Calculated properties

[r2SCAN meta-GGA] BaZnSe2 (P42/m), (101) surface, 12.8 Å film: electron affinity (EA) = 3.02 eV
[mBJ] magnesium orthosilicate (No. 227), Au-on-Si substitution, on 1 of 8 sublattice sites: total spin moment per cell = 3 μB, largest single-site spin moment (m_max) = 1.041 μB
[PBEsol+DMFT] NbW (No. 65): theoretical VBM–CBM gap = 0.00 eV
[r2SCAN+D3(BJ)] vanadium(III) oxychloride (No. 59), nanosheet, thickness 1 layer: avg. NN distance rNN = 2.099 Å, separation of the outermost nuclei along the surface normal = 5.240 Å, a-axis lattice constant = 3.316 Å, unit-cell parameter b = 3.749 Å
[MS-B86bl] Ag₂AlY₃ (No. 164), neutral vacant Ag site, 36 atoms per supercell: electronic density of states near the Fermi level (within about 0.4 eV) = 0.741 states/eV per atom
[GGA-PBEsol] La4Pd4Zn3Sn (Pm): electronic density of states near the Fermi level (within about 0.4 eV) = 0.560 states/eV per atom, GH = 23.02 GPa, VRH Young's modulus = 63.36 GPa, highest Γ-point phonon frequency of the simulation cell = 168.8 cm^-1, mixing energy relative to LaPdZn and LaPdSn in the Pnma structure = 4.688 meV atom⁻¹, VRH Poisson's ratio = 0.376
[r2SCAN meta-GGA] O₁₂Ti₆W (No. 148) (remark: doubtful): net spin moment = 0.32 μB per atom
[optB88-vdW] hexagonal InNi₃ (0001) surface, film thickness 6.2 Å (remark: doubtful): degree of spin polarisation around EF = -53.68 %
[PBEsol+SOC] lanthanum vanadate (No. 14), As-on-O substitution (site 1 of 4), on 1 of 16 sublattice sites: total spin moment per cell = 0.993 μB, largest single-site spin moment (m_max) = 0.307 μB, largest single-atom μ_orb (magnitude) = 0.015 μB
[HSE06 hybrid DFT] CaMgGe (Pnma): theoretical largest spacing between adjacent energy levels near the Fermi level = 0.286 eV, theoretical electronic gap between occupied and empty levels = 0.286 eV
[r2SCAN+rVV10] Ge₂S₃Se (No. 8): heat of formation = -0.39 eV per atom
[r2SCAN meta-GGA] AgInMg₂S₄ (No. 121): a-axis lattice constant = 5.798 Å, cell parameter along the c axis = 11.24 Å